DFT results

[r2SCAN ΔSCF] C (carbon) [No. 227], Al_C–B_C center, charge 0, atom: Al with 3 C at 1.78 Å and 1 B at 1.93 Å, part of the defect (remark: such values missed their lab check, which had only other elements; one k-point can split like atoms by about 0.3 eV): core-level Al 2p binding-energy shift (relative to Al on C's site at charge -1) = 2.36 eV, initial-state part of the Al 2p shift (relative to Al on C's site at charge -1) = 2.50 eV, final-state (screening) part of the Al 2p shift (relative to Al on C's site at charge -1) = -0.14 eV